Computed values

PBE+D3(BJ) gives SnMoSe2S2 [#187] a formation energy of -0.39 eV per atom.
PBE+U gives TlNiO3 [#62] a formation energy of -0.97 eV per atom.
PBE+U gives Na2Ni2O3 [#14] a formation energy of -1.28 eV per atom.
PET-OMAD-S (machine-learned potential) predicts that GaAlN2 [R-3m] has a formation energy of -0.77 eV per atom.
vdW-DF-C09 predicts that cubic PbZrO3 has a formation energy of -2.70 eV per atom.
rev-vdW-DF2 gives SbB3N4 [Pmm2] a formation energy of -0.09 eV per atom.
PBE+D3(BJ) predicts that Pb2ZrGeO6 [I4mm] (Amm2 order with 100% unlike pairs) has a formation energy of -2.02 eV per atom.
PBEsol+D3(BJ) gives high-temperature hexagonal CsCuCl3 (remark: doubtful: it includes the strain energy of another functional's geometry) a formation energy of -1.21 eV per atom.
GGA-PBE predicts that ScAl3N4 [#156] has a formation energy of -1.58 eV per atom.
GGA-PBE predicts that LuInGa2O6 [P-3m1] has a formation energy of -2.16 eV per atom.
GGA-PBE gives Ca2GeO4 [#164] (remark: doubtful: it includes the strain energy of another functional's geometry) a formation energy of -2.38 eV per atom.
PET-OMAD-S (machine-learned potential) gives a freestanding sheet of TiSSe a formation energy of -1.24 eV per atom.
r2SCAN meta-GGA gives Pb3CdS4 [#47] a formation energy of -0.66 eV per atom.
SevenNet-0 (machine-learned potential) gives GaInO3 [#160] a formation energy of -1.46 eV per atom.
optB86b-vdW gives Sr2SbPO6 [#225] (remark: doubtful: it includes the strain energy of another functional's geometry) a formation energy of -2.36 eV per atom.
SevenNet-0 (machine-learned potential) predicts that GeBi2STe3 [#44] has a formation energy of -0.10 eV per atom.